Simulation summary

Task: estimate the r²SCAN-L result for orthorhombic Al6 Co5 in No. 71 (+0.8% strain applied along the [100] axis).
Answer: density of electronic states g(E) within roughly 0.4 eV on either side of the Fermi level 0.437 states/eV per atom

Q: What does TPSS give for Ti2NbSnS8 in P2/m (on the lattice of Hf2NbSnS8)?
A: The density of electronic states g(E) within roughly 0.4 eV on either side of the Fermi level is 0.363 states/eV per atom.

Q: What does r2SCAN meta-GGA give for hexagonal N4 Ti3 Y1 in No. 194?
A: The density of electronic states g(E) within roughly 0.4 eV on either side of the Fermi level is 0.369 states/eV per atom, the Voigt–Reuss–Hill shear modulus is 173.6 GPa, the E_Hill is 424.2 GPa, the C11 is 471.3 GPa, the C12 is 130.1 GPa and the C13 is 147.3 GPa.

Q: What does DFT (PBEsol) give for cubic B12 Pu1 in No. 225 (+2% strain applied along the [001] axis)?
A: The density of electronic states g(E) within roughly 0.4 eV on either side of the Fermi level is 0.265 states/eV per atom, the spin polarization near EF is 32.73 %, the maximum local spin moment is 4.008 μ_B, the E(ε) − E(0) is 4.179 meV atom⁻¹ and the uniaxial stress (+ tensile, − compressive) is 8.327 GPa.